{"compound": "tetragonal TaMnPtRh", "space_group": "I4̄m2, No. 119", "method": "PET-OMat-S (machine-learned potential)", "formation energy per atom [eV per atom]": -0.5}
{"compound": "rhombohedral Mg₂Hg₂ZnSe₅", "space_group": "R3m, No. 160", "method": "r2SCAN", "formation energy per atom [eV per atom]": -0.8}
{"compound": "hexagonal Nb₄AlGeC₂", "space_group": "P6̄m2, No. 187", "method": "r2SCAN", "formation energy per atom [eV per atom]": -0.6}
{"compound": "orthorhombic Zr₂AgAuZn₄", "space_group": "Amm2, No. 38", "method": "AM05", "remark": "doubtful: it includes the strain energy of another functional's geometry", "formation energy per atom [eV per atom]": -0.3}
{"compound": "hexagonal Mn₅Au", "space_group": "P6̄2m, No. 189", "method": "vdW-DF-cx", "remark": "doubtful: it includes the strain energy of another functional's geometry", "formation energy per atom [eV per atom]": 0.6}
{"compound": "trigonal Hf₆C", "space_group": "P3̄1m, No. 162", "method": "HSE06", "formation energy per atom [eV per atom]": -0.3}
{"compound": "triclinic Y₃CuO₆", "space_group": "P1̄, No. 2", "method": "LDA", "remark": "doubtful: it includes the strain energy of another functional's geometry", "formation energy per atom [eV per atom]": -3.2}
{"compound": "orthorhombic SrAuIn", "space_group": "Pnma, No. 62", "method": "HSE06", "formation energy per atom [eV per atom]": -0.7}